DFT results

CdInAlGeP4 (space group I-4) / DFT-r2SCAN / bulk modulus 77 GPa
BaB2C2 (space group P4/mbm) / DFT-r2SCAN / bulk modulus 127 GPa
Mg3MnO4 (space group Pm-3m) / r²SCAN+U / bulk modulus 161 GPa
SiO(SO4) (space group P212121) / DFT-r2SCAN / bulk modulus 107 GPa
LaYMgO4 (space group Pnma) / DFT-r2SCAN / bulk modulus 109 GPa
(H3O)2(N2O4)(NO3)2 (space group P-1) / r²SCAN+rVV10 / bulk modulus 14 GPa
Zn2BeS3 (space group Cmc21) / r²SCAN+rVV10 / bulk modulus 87 GPa
chromium sulfide chloride (space group Pmmn) / r²SCAN+rVV10 / bulk modulus 37 GPa
HfVO3 (space group R-3) / r²SCAN+U / bulk modulus 169 GPa
RuPSe (space group P21/c) / DFT-r2SCAN / bulk modulus 158 GPa
KRh2GeO6 (space group P21/m) / DFT-r2SCAN / bulk modulus 69 GPa
Sb(BF4)F4 (space group Cmcm) / r²SCAN+rVV10 / bulk modulus 15 GPa
ScAu2Zn (space group Fm-3m) / DFT-r2SCAN / bulk modulus 122 GPa
Hf3SnC2 (space group P63/mmc) / DFT-r2SCAN / bulk modulus 170 GPa
Zr15WO9N16 (space group R3) / DFT-r2SCAN / bulk modulus 199 GPa
Zn2Si5O12 (space group C2) / DFT-r2SCAN / bulk modulus 50 GPa
paratellurite (tellurium dioxide) / DFT-r2SCAN / bulk modulus 40 GPa [experiment: bulk modulus 44.45 GPa (tetragonal, 293 K, isothermal, Hill average from single-crystal constants, ultrasonic pulse)]
CaPbV2O8 (space group C2/m) / r²SCAN+U / bulk modulus 60 GPa
UOCl4 (space group I4/m) / DFT-r2SCAN / bulk modulus 15 GPa
Ta8Si3B12 (space group P-62m) / DFT-r2SCAN / bulk modulus 257 GPa
KAlTe2 (space group R3) / r²SCAN+rVV10 / bulk modulus 15 GPa
Ca4Bi2O9 (space group P-3c1) / DFT-r2SCAN / bulk modulus 110 GPa
Co7Ga (space group Fm-3m) / DFT-r2SCAN / bulk modulus 198 GPa
Ca3Ni2Ge2Se3 (space group I4/mmm) / r²SCAN+rVV10 / bulk modulus 59 GPa
Nb2Al2C (space group P63/mmc) / DFT-r2SCAN / bulk modulus 147 GPa
RbSr3Nb8O16 (space group P21/m) / DFT-r2SCAN / bulk modulus 137 GPa
Ce4C3N (space group Pm-3m) / DFT-r2SCAN / bulk modulus 133 GPa
Hg2Al2Te5 (space group C2) / r²SCAN+rVV10 / bulk modulus 33 GPa
rubidium scandium double tungstate (space group P2/c) / r²SCAN+rVV10 / bulk modulus 87 GPa
ReTeS (space group F-43m) / r²SCAN+rVV10 / bulk modulus 86 GPa
NiAu7In (space group Cm) / DFT-r2SCAN / bulk modulus 147 GPa
AlTiNbO6 (space group I4) / DFT-PBEsol / bulk modulus 111 GPa